Within rev-vdW-DF2, an ordered monolayer of the aminosilane C16H34F3NSi (O-H* + R-SiMe2(NMe2) → O-SiMe2R* + HNMe2, R = 12,12,12-trifluorododecyl) on 4H-SiC(0001), with one OH on each top Si atom (2.04 molecules per nm², 1 per cell) (remark: this kind of calculation missed its lab check; on the hexagonally stacked one of this polytype's two terraces; such changes were mostly too negative; the uncoated slab has two close forms, which differ in work function; the reference surface relaxed to a lower form) is found to have a vacuum level shift ΔE_vac on coating, excluding band bending of 0.65 eV. Within transition-state theory on HSE06-D3(BJ)//r²SCAN+rVV10, the etch step (*Ge)3GeBr + HCl(g) → (*Ge)2GeBrCl + *GeH (HCl breaking the Ge-Ge back bond) on Ge(111), with one H on each top Ge atom (1.25 nm² cell) (remark: r2SCAN+rVV10 missed its lab check on barriers) is found to have a log10 of the pseudo-first-order rate constant in s⁻¹ per free site, from the gas at 1 Torr and 25 °C of -29.4, a log10 of the pseudo-first-order rate constant in s⁻¹ per free site, from the gas at 1 Torr and 250 °C of -15.6, a log10 of the pseudo-first-order rate constant in s⁻¹ per free site, from the gas at 1 Torr and 600 °C of -8.0, a log10 of the rate constant (s⁻¹) from the adsorbed state at 25 °C of -24.2, a log10 of the rate constant (s⁻¹) from the adsorbed state at 250 °C of -8.7 and a log10 of the rate constant (s⁻¹) from the adsorbed state at 600 °C of -0.5. An F atom (bonded to Hf of the surface; accepting an H bond from O) of reacted F2 (split into 2 × F (on Hf)) on hydroxylated monoclinic HfO2(001) surface (7.6 bridging OH/nm²) (coverage 0.95 per nm²) was studied in PBEsol ΔSCF on r²SCAN+rVV10 geometries (remark: not checked against measurements; other products may be lower), where its F 1s core-level shift (CLS) from F bonded to F in the free F2 molecule equals -7.50 eV. one S atom on free-standing monolayer 1H-WSe2 with one Se vacancy in the upper face was studied in RPBE-D3(0) on r²SCAN+rVV10 geometries (remark: r2SCAN+rVV10 missed the one such barrier measured; bonds of the sheet break open; partly strain, at r2SCAN+rVV10's lattice constant), where its relative energy ΔE at the permeation TS (vs. free atom) equals 0.70 eV and its TS energy for passing through the layer relative to the pristine-layer adatom equals 2.38 eV. Within optB88-vdW//rev-vdW-DF2, CoH(PF3)2* → Co(PF3)2* + H* on Co/Si-terminated CoSi2(110) (remark: this method puts whole depositions too far uphill) is found to have a ΔE_rxn (species adsorbed separately) of 0.05 eV. Within DFT-r2SCAN, a bismuth-vacancy complex (BiC–VC) in cubic diamond (C) (in the lowest form on its migration path) (remark: depends on the cell's size; this method missed its lab check) is found to have a lowest principal elastic dipole moment at charge -1 and EF = Ev (positive sign: defect expands the lattice) of 7.2 eV, a median eigenvalue of Pij for q = -1 and EF = Ev (positive = lattice expansion) of 56.1 eV and an elastic dipole tensor, max. principal value (q = -1, EF at VBM, > 0 for expansion) of 56.1 eV. Within HSE06 ΔSCF on r²SCAN+rVV10 geometries, a surface Ti atom (bonded to 5 O, and to F of the adsorbate; 0.9 Å below the adsorbate-free surface's top heavy atom; one of 2 alike) beside reacted hexafluorobutadiene (rearranged) on bare TiO2 anatase (101) surface (coverage 0.86 per nm²) (remark: its lab check passed, but had no case like this; its calibration, in a metal, may not carry over; other products may be lower; less sure for a transition metal in a compound) is found to have a Ti 2p3/2 BE (vs. E_vac of the adsorbate-free surface, one-point calibration to experiment) of 463.52 eV. a near-interface O dangling-bond defect backed by a single Ge, for GeO2 on Ge(110) (1.6 Å into the amorphous GeO2 from interface 1) was studied in DFT-HSE06 (remark: one site in one model; the defect moves or rebonds away from this site; a nearby site is lower; a lower state of another sort isn't counted; its rebonding leaves an atom further out short of a bond; this method missed its lab check), where its (0/-1) charge transition level above the Ge VBM equals 0.54 eV. Ag diffusion along the coincidence interface of Cu(111) with Ta-terminated trigonal Ta2N(0001) (matched at 13:9 surface cells, rotated by 13.9°, Ta2N strained by -1.2% and -1.2%) was studied in DFT-r2SCAN (remark: this method missed its lab check; an idealized interface), where its substitutional silver energy relative to the most stable silver state there equals 0.00 eV and its ΔE(Ag_Cu–V_Cu) vs. the lowest-energy Ag configuration there equals 0.20 eV. Within RPBE on r²SCAN geometries, a nickel-for-molybdenum substitution (NiMo) in AlMo3 (Pm-3n) (remark: not checked against measurements) is found to have a heat of solution of nickel (references: bulk Ni and bulk Mo) of 1.04 eV. Within DD-PBE0, the F dopant at the O site of amorphous Ga-Zn-O with cation ratio Ga:Zn = 1:1 (remark: a learned potential made the glass; not checked against measurements; a lower hop is often missed; one hop doesn't show how mobile it is) is found to have a site-to-site σ of the lowest single-hop barrier, F moving in charge state +1 of 0.44 eV. Within r²SCAN+rVV10 + harmonic transition-state theory on rescaled rev-vdW-DF2 geometries and vibrations, outward diffusion of F at the Si-terminated PtSi(011) surface (axes b < a < c, 1.3 F atoms/nm², from its most stable site 2.37 to 4.73 Å deep to that up to 2.37 Å deep) (remark: not checked against measurements) is found to have a rate constant at 200 °C expressed as log₁₀(k/s⁻¹) of -0.8, a rate constant at 300 °C expressed as log₁₀(k/s⁻¹) of 1.6 and a rate constant at 400 °C expressed as log₁₀(k/s⁻¹) of 3.3. Within RPBE, S segregant at the Ta-terminated Mo(110)/WC-type TaN(0001) coincidence interface (one solute atom per 1.05 nm², matched at 15:14 surface cells, rotated by 0.4°, TaN strained by 1.4% and -0.7%) (remark: the same calculation in r2SCAN missed its lab check; an idealized interface, with no sites tried inside the TaN) is found to have a Δ(2γ_int) per solute atom in the Rice-Wang model, solute on the TaN fracture surface (negative = embrittling) of -4.50 eV. interstitial O near the interface of amorphous ZrO2 on amorphous Al2O3 (4.4 Å into the amorphous ZrO2 from interface 2, bonded to 2 O + 1 Zr at charge +2, bonded to 3 Zr at charge -2) was studied in TASK (remark: one site in one model; shallow levels aren't counted; includes a wider rearrangement of the stack; the defect moves or rebonds away from this site; its depth differs with its charge), where its equilibrium charge state for EF = E_VBM of a-ZrO2 equals 1 e and its equilibrium defect charge in the n-type limit, EF = EC of amorphous ZrO2 equals -2 e. Within r²SCAN+rVV10, one Kr atom in Ga2O3 with an amorphous structure (at one cell's bottleneck, in a ring of 6 Ga and 6 O atoms, centred 1.16 Å from the nearest atom of the undisturbed glass, closest contact Kr to O 2.64 Å, at the transition state) (remark: a learned potential made the glass; bonds of the glass change; a lower path may be missing) is found to have a Kr Bader charge of 0.01 e, a max. atomic displ. (host atoms) of 1.96 angstrom, a strain energy stored in the glass of 4.18 eV and a strain energy remaining after removal of the gas of 0.17 eV. One N2 molecule in Ta3N5 with an amorphous structure (at one cell's lowest site, centred 2.24 Å from the nearest atom of the undisturbed glass, closest contact N to Ta 2.20 Å) was studied in PBE0-D3(BJ) on r²SCAN+rVV10 geometries (remark: not checked against measurements; a learned potential made the glass; bonds of the glass change; for the intact gas, which may also react with the glass), where its E(host + dissolved gas) − E(host) − E(free gas) equals 1.49 eV. The reaction Sn-O-H* + TiCl4 → Sn-O-TiCl3* + HCl (next cycle's ligand exchange; following O-H* + SnCl4 → O-SnCl3* + HCl and then O-SnCl3* + H2O → O-SnCl2(OH)* + HCl and then O-SnCl2(OH)* + H2O → O-SnCl(OH)2* + HCl and then O-SnCl(OH)2* + H2O → O-Sn(OH)3* + HCl; the grafted Sn is bonded to one O and one OH of the surface) on hydroxylated α-cristobalite SiO2(101) (single silanols, 4.9 OH/nm²) (1.63 nm² cell) was studied in r²SCAN+rVV10 (remark: not checked against measurements; the starting surface has a lower form), where its E_ads before reaction (negative = bound) equals -1.21 eV, its energy of reaction ΔEr (reactants and products both separated) equals -0.24 eV, its ΔE_rxn (separated reactants → separated products, best site found) equals -0.44 eV, its relative energy of the adsorbed product state before desorption (separated reactants = 0) equals -0.69 eV and its volatile by-product desorption energy equals 0.45 eV. Within harmonic transition-state theory on rev-vdW-DF2, the dissociation step *WO(C6H6) → *WO + *C6H6 on the (110) facet of W (remark: this method missed its lab check on barriers; an adsorbate's ring lies on the surface, and has nearly left its metal) is found to have a log10 kf(200 °C) in s⁻¹ of 3.5, a log10 kf(300 °C) in s⁻¹ of 5.3 and a log10 kf(400 °C) in s⁻¹ of 6.5. A tin-for-antimony substitution (SnSb) in ordered AlSb0.5As0.5 (P-4m2) (an ordered alloy) was studied in r²SCAN+rVV10, where its net atomic charge of Sn from Bader analysis, defect charge state 0 equals -1.69 e and its net atomic charge of Sn from Bader analysis, defect charge state -1 equals -2.06 e. Within rev-vdW-DF2, dissociation of adsorbed H2 into 2 adsorbed H on Ru(10-15) precovered with 2.4 N,N'-dimethylacetamidinate per nm² (1.69 nm² cell, Me-amd: N,N'-dimethylacetamidinate) is found to have a H–H separation in the transition state of the bond undergoing scission of 1.10 angstrom, an imaginary frequency of the transition state (magnitude, rigid slab) of 618 cm^-1, a net charge on the adsorbate at the saddle point (Bader partitioning) of -0.17 e and a ZPE difference between transition state and initial state of -0.03 eV. A free-standing 0.58 nm diameter [10-10] nanowire of TaSi2 (P6222) (15 atoms per repeat, as Ta5Si10, 300 K, current along the wire) was studied in RPBE on rescaled r²SCAN geometries (remark: not checked against measurements; partly reconstructed from the ideal cut), where its ballistic conductance Gb equals 1.71 G₀, its ballistic conductance per unit cross-sectional area equals 0.497 ×10¹⁵ S/m², its per-area ballistic conductance ratio (G/A)/(G/A)_bulk equals 1.41 and its CRTA conductivity divided by the bulk value at identical τ equals 1.67. Within DFT-HSE06, nitrogen vacancy (V_N) in the vicinity of the Si3N4/Si(111) interface (2.4 Å into the amorphous Si3N4 from interface 1, at a site bonded to 3 Si) (remark: one site in one model) is found to have a total spin magnetic moment (q = +1) of 0.00 Bohr magnetons and a minimum Si–Si distance across the vacancy (q = +1) of 2.59 angstrom. Ag interstitial near the amorphous HfO2/amorphous InGaZn4O7 interface (3.7 Å into the amorphous InGaZn4O7 from interface 2, bonded to 4 O at charge +5, bonded to 3 O + 3 Zn at charge +1) was studied in DFT-HSE06 (remark: one site in one model; a metastable level; the glass itself may hold the carrier; includes a wider rearrangement of the stack; the defect moves or rebonds away from this site; its depth differs with its charge), where its defect level (+2/+1) above EV of a-InGaZn4O7 equals 0.71 eV, its depth of the (+2/+1) defect level below the conduction band edge of amorphous InGaZn4O7 equals 1.76 eV, its defect level (+2/+1) above EV of a-HfO2 equals 0.74 eV and its depth of the (+2/+1) defect level below the conduction band edge of amorphous HfO2 equals 4.81 eV. Within DFT (LDA), PbZrO3 perovskite (stress-free, space group R3c, pseudocubic axes a ≤ b ≤ c) (remark: the same calculation in r2SCAN+rVV10 missed its lab check; the cell is polar, so this may be a frozen ferroelectric's response) is found to have a relative contribution of the soft mode to the lattice dielectric constant along b of 0.18 and a Δε_soft/ε_ion along c of 0.18.